Simulation summary

Q: What does LAK on r2SCAN geometries give for an O atom (bonded to 1 In and 2 Ga; to 2 In and 1 Ga without the defect; 2.48 Å from the defect) at an O vacancy holding two H (charge +2; as one H on metal and a hydroxyl; the missing O was bonded to 1 In, 1 Ga and 2 Zn; nearest metals Ga at 1.8 Å, Zn at 2.1 Å, In at 2.3 Å, Zn at 2.5 Å and Zn at 3.3 Å) in a-InGaZnO4 (cooling rate 270 K/ps) (remark: such values missed their lab check; a learned potential made the glass)?
A: The ¹⁷O quadrupole coupling constant (C_Q) is 4.45 MHz.

Q: What does CCSD(T)//ωB97X-D3(BJ) give for the gas-phase dissociative ionization e⁻ + InHMe → InMe⁺ + H + 2 e⁻ (remark: not checked against measurements)?
A: The thermochemical threshold at 0 K is 8.74 eV.

Task: estimate the RPBE//rev-vdW-DF2 result for dissociation of adsorbed Co(CH2CCH2) into Co* and CH2CCH2* on Co(0001) (remark: the program warned about an electronic state).
Answer: ETS − EIS, with the adsorbed reactant as initial state 0.34 eV

Task: estimate the HSE06 hybrid DFT result for O_i in α-quartz silicon(IV) oxide (μ_tot(q = -1) = 1 μB, μ_tot(q = -2) = 0 μB, q = -1 in a metastable atomic configuration) (remark: such energies were too low in their lab check).
Answer: vertical photoluminescence energy for electron capture at charge -1 1.14 eV, vertical photoionization energy for electron emission from charge state -2 5.29 eV, vertical emission energy for radiative capture of a hole by the defect in charge state -2 2.54 eV and Franck-Condon photoionization energy for hole release from charge -1 6.68 eV

Q: What does r2SCAN on HSE06 geometries give for F_O-V_O in monoclinic zirconium(IV) oxide (charge state 0, total spin 1/2, O sites with CN = 4 (avg. O–Zr 2.21 Å) and CN = 3 (avg. 2.09 Å), point group ≈ C1)?
A: The total spin population on the F atoms is 0.04 electrons, the total spin population on the O atoms is 0.23 electrons and the total spin population on the Zr atoms is 0.73 electrons.

Q: What does r2SCAN-D4/SMD//B3LYP-D4 with no outer waters give for the aqueous conversion of [Hf(C4H3O6)(OH)2(H2O)]⁻ (distorted octahedral, singlet, ligand bound by 1 alcohol O and 2 carboxyl O, protonated at alcohol O) to [Hf(C4H4O6)(OH)3]⁻ (octahedral, singlet, ligand bound by 1 alcohol OH and 2 carboxyl O, protonated at alcohol O and coordinated alcohol O) (balanced by liquid water; ligand, in any protonation state: L-tartrate) (remark: not checked against measurements)?
A: The standard ΔG at 25 °C is 5.4 kJ mol⁻¹.

Task: estimate the rev-vdW-DF2 result for the band of the symmetric C-H stretch of CH3 bonded to N (5 modes per cell) at the reacting site after the step N-H* + Hf(NMe2)4 → N-Hf(NMe2)3* + HNMe2 on (NH2 + H)/AlN(10-10) at full coverage (one NH2 atop each surface Al, one H atop each surface N) (0.9 nm² surface cell) (remark: not checked against measurements; the product may have lower forms).
Answer: infrared intensity per cell for polarization perpendicular to the surface 72 km/mol

Task: estimate the HSE06-D3//r2SCAN+rVV10 result for PH3 on mixed F/NH-terminated β-Si3N4(0001), 6.0 F and 6.0 NH per nm² (molecular adsorption, coverage 0.67 nm⁻²) (remark: not checked against measurements).
Answer: binding energy to the surface (negative if bound) -0.36 eV

Task: estimate the B2GP-PLYP-D3(BJ)//ωB97X-D3(BJ) result for the gas-phase dissociative electron attachment e⁻ + SnH(vinyl) → SnH + C2H3⁻ (remark: not checked against measurements).
Answer: thermochemical threshold at 0 K 2.17 eV

Task: estimate the r2SCAN + harmonic transition-state theory result for diffusion of interstitial H in osmium in P63/mmc (∥ (001) plane, direction of lowest diffusivity, no quantum tunneling) (remark: this method missed its lab check on activation energies).
Answer: log10 of the diffusion coefficient in m²/s at 100 °C -17.0, log10 of the diffusion coefficient in m²/s at 400 °C -12.1, log10 of the diffusion coefficient in m²/s at 800 °C -9.9, activation energy for diffusion from the Arrhenius slope at 400 °C 0.80 eV and log10 of the diffusion pre-exponential factor D0 (m²/s) at 400 °C -6.1

Q: What does r2SCAN+rVV10 give for an m-Hf0.5Zr0.5O2 (010) slab in vacuum (P21/c, 6 cation layers) (Hf and Zr ordered on alternate planes, bare slab with its in-plane cell relaxed, areas taken before relaxation) (remark: not checked against measurements)?
A: The average bond distance in metal layer 1 counting from the face with the higher vacuum energy is 2.074 Å, the average bond distance in metal layer 2 counting from the face with the higher vacuum energy is 2.128 Å, the average bond distance in metal layer 3 counting from the face with the higher vacuum energy is 2.123 Å, the average bond distance in metal layer 4 counting from the face with the higher vacuum energy is 2.122 Å, the average bond distance in metal layer 5 counting from the face with the higher vacuum energy is 2.128 Å and the average bond distance in metal layer 6 counting from the face with the higher vacuum energy is 2.077 Å.

Task: estimate the scalar-relativistic PBE0 result for the oxygen–sulfur neutral-atom pair in isolation (ΔE = E_pair − ΣE_atom, lowest electronic state identified) (remark: not checked against measurements).
Answer: interaction energy ΔE_int at 0.1 Å 9593.8 eV, interaction energy ΔE_int at 0.125 Å 6740.5 eV, interaction energy ΔE_int at 0.15 Å 4986.4 eV, interaction energy ΔE_int at 0.2 Å 2988.6 eV, interaction energy ΔE_int at 0.25 Å 1902.3 eV and interaction energy ΔE_int at 0.3 Å 1258.7 eV

Task: estimate the r2SCAN+rVV10 result for Si0.5Ge0.5(100)-(2×1), one H on each dimer atom, with 4.9 H nm⁻² subsequently substituted by F (1.23 nm² supercell) (remark: a rebuilt layer, which a real surface needn't reach; one random arrangement of the alloy).
Answer: pre-modification mean Bader charge of surface Si that becomes bonded to 1 added F 0.86 e, ⟨q_Bader⟩ after modification, surface Si coordinated by 1 added F 1.04 e, initial average length of the back bonds to germanium and silicon left intact by the modification, for surface silicon that binds 1 of the introduced fluorine atoms 2.394 Å and mean back-bond length after the modification step for surface silicon bearing 1 added F (intact bonds to germanium and silicon only) 2.465 Å

Q: What does transition-state theory on rev-vdW-DF2//r2SCAN+rVV10 give for the reaction [C4H9O3P]H* + Mo(NtBu)2(NMe2)2 → [C4H9O3P]Mo(NtBu)2(NMe2)* + HNMe2 (Mo(NtBu)2(NMe2)2 = bis(tert-butylimido)bis(dimethylamido)molybdenum) at a full inhibitor layer of butylphosphonic acid (bound by BuPO3H2 → PC4H10O3* + ½ H2; 5.9 per nm²) on Mo (110), bare (cell footprint 1.54 nm², gas pressure set to 10 Pa) (remark: not checked against measurements; from a constrained structure, not a true saddle; the final products' energy is unknown; with estimated vibrations)?
A: The log10 of net reaction events per site per second at 150 °C, disregarding competing reactions is -76.9, the log10 of net reaction events per site per second at 250 °C, disregarding competing reactions is -63.5 and the log10 of net reaction events per site per second at 350 °C, disregarding competing reactions is -54.3.

Task: estimate the HSE06 (relaxed in HSE06) result for hydrogen interstitial (H_i) in amorphous In-Zn oxide with In:Zn = 1:5 (realization no. 3 of the 150-atom cell) (remark: a learned potential made the glass; not checked against measurements; the RPA puts such levels lower in energy).
Answer: Ec − E(+1/-1) between the ground-state sites of the two charge states (q = -1: hydride only) -0.65 eV and Ec − E(+1/-1), lowest-energy site for each charge state -0.45 eV

Q: What does rev-vdW-DF2 on r2SCAN+rVV10 geometries give for one Mo atom on free-standing graphene with a divacancy whose 4 rim atoms are alternately substituted by N and O (remark: not checked against measurements; leaving the opening costs more; a lower state that displaces an atom of the sheet isn't counted)?
A: The permeation barrier across the sheet, referenced to the lowest-energy site is 1.82 eV.